First-principles data

HSEsol predicts that jamesonite (Pb4FeSb6S14) has a B_0 of 35 GPa.